## Cr₃Si₁₁O₁₆Se₉ (R3̄m)
r2SCAN+rVV10 results
formation enthalpy: -2.10 eV atom⁻¹

## silicon carbide (Cmc2₁)
r2SCAN results
formation enthalpy: -0.25 eV atom⁻¹
lab value: SiC (cubic, beta, F-43m): formation enthalpy -0.338 eV/atom (298.15 K)

## FePdOCl₃ (Cm)
r2SCAN+U+rVV10 results
formation enthalpy: -0.80 eV atom⁻¹

## Sc₃CoPd₂Al₃ (P6̄2m)
r2SCAN results
formation enthalpy: -0.73 eV atom⁻¹

## SrAs2O6 (P-31m)
PBE results
formation enthalpy: -1.75 eV atom⁻¹

## SrMnGe (P4/nmm)
r2SCAN results
formation enthalpy: -0.57 eV atom⁻¹

## V₄O₃(PO₄)₂ (P1̄)
r2SCAN results
formation enthalpy: -2.59 eV atom⁻¹

## K₂Eu₂OTe₂ (I4/mmm)
r2SCAN+rVV10 results
formation enthalpy: -1.93 eV atom⁻¹

## La₃Mn₂NbO₉ (P321)
r2SCAN+U results
formation enthalpy: -3.14 eV atom⁻¹

## BaZn(CO₃)₂ (I4̄2d)
r2SCAN results
formation enthalpy: -1.90 eV atom⁻¹

## NaFeCr₂O₈ (C2/m)
PBE results
formation enthalpy: -1.72 eV atom⁻¹

## K2NaLaP2 (Ibam)
r2SCAN results
formation enthalpy: -0.82 eV atom⁻¹

## YPaPt2 (Pmmn)
r2SCAN results
formation enthalpy: -1.21 eV atom⁻¹

## chalcopyrite silver aluminum sulfide
r2SCANh results
formation enthalpy: -0.95 eV atom⁻¹

## Dy₂RhAg (Fm3̄m)
r2SCAN results
formation enthalpy: -0.62 eV atom⁻¹

## Li₃AlTeO₆ (C2)
r2SCAN results
formation enthalpy: -2.16 eV atom⁻¹

## V₂O₃F₄ (Ima2)
r2SCAN+U results
formation enthalpy: -2.59 eV atom⁻¹

## AcNi₂Sn₂ (P2₁/m)
PBEsol results
formation enthalpy: -0.56 eV atom⁻¹

## ScW(BO₃)₂ (R3̄)
r2SCAN results
formation enthalpy: -2.58 eV atom⁻¹

## PbSn₂ClF₅ (Cm)
r2SCAN+rVV10 results
formation enthalpy: -2.31 eV atom⁻¹

## CrSeCl (P2₁3)
PBE results
formation enthalpy: -0.51 eV atom⁻¹

## ordered Hg₀.₂Cd₀.₈O (C2)
r2SCAN results
formation enthalpy: -1.08 eV atom⁻¹

## LiBi₂O₅(OH) (P1)
r2SCAN+rVV10 results
formation enthalpy: -1.10 eV atom⁻¹

## BaSrRh₂Sn₂ (P4/nmm)
r2SCAN results
formation enthalpy: -0.66 eV atom⁻¹